With DFT (r2SCAN), we obtain for the (210) surface of LuNiSn [Pnma] (no spin) a work function of 3.8 eV. Calculations on Br2NbSe2 [C2/m] with r2SCAN+D4 yield a bulk elastic modulus of 24 GPa. Calculations on Ag3Pt [I4/mmm] with DFT (r2SCAN) yield an average vacancy-set energy of 1.03 eV. With DFT (r2SCAN), we obtain for Fe2K3NaO8 [C2/c] a largest local moment of 1.27 μB, a saturation magnetisation μ_0M_s of 0.00 T and a min(E_non-FM) − EFM of -4 meV per magnetic atom. With DFT (r2SCAN), we obtain for Ta2W6CoAl [Cmmm] a theoretical density of 16.49 g/cm³, a ΔE vs. competing phases of 96 meV per atom, an energy of cohesion of 7.29 eV per atom and a DOS at the Fermi level of 0.42 per eV per atom. With DFT (r2SCAN), we obtain for the (110) facet of Si2ThY [Pmma] a γ_surf of 1.1 J m⁻². Calculations on SrLa7Cr4Ru4O24 [P1] with DFT (r2SCAN) yield a formation enthalpy of -2.7 eV per atom. Calculations on Dy16O25 [P1] with hybrid DFT (HSE06) (remark: 4f levels left out) yield a theoretical band gap of 5.5 eV.